DFT results

hybrid DFT (HSE06) predicts that GeSiSn (space group Imm2) (remark: doubtful: it relaxed to a cell whose proportions differ from the given one's by over 8%) has a computed band gap of 0.00 eV.

hybrid DFT (HSE06) predicts that AsCTa2 (space group R3m) has a computed band gap of 0.00 eV.

hybrid DFT (HSE06) predicts that AlGeNi (space group P4/nmm) has a computed band gap of 0.00 eV.

DFT (r2SCAN) gives Ce2N2S (space group P-3m1) (on the lattice of Ce2N2Se) a computed band gap of 1.03 eV.

hybrid DFT (HSE06) gives Ni5InP (space group P4/mmm) a computed band gap of 0.00 eV.

hybrid DFT (HSE06) gives AlCuMo6 (space group Pm-3) a computed band gap of 0.00 eV.

PBEsol+DMFT gives PtSiTi (space group F-43m) (-0.5% biaxial strain in the (001) plane) a computed band gap of 0.85 eV.

hybrid DFT (HSE06) gives AlCuIn4S8 (space group P-42m) (on the lattice of CuIn4AlSe8) a computed band gap of 1.40 eV.

r2SCAN+D3(BJ) predicts that P2Te4TiZr3 (space group Pm) (on the lattice of Zr3TiP2Se4) has a computed band gap of 0.00 eV.

DFT (r2SCAN) gives B2Mn2Rh (space group Cmmm) a computed band gap of 0.00 eV.

PBEsol+D3 gives NaHS (space group I4/m) (+2.4% biaxial strain in the (001) plane, other dimensions held) a computed band gap of 2.84 eV.

HISS predicts that Al2Cr (space group P6/mmm) has a computed band gap of 0.00 eV.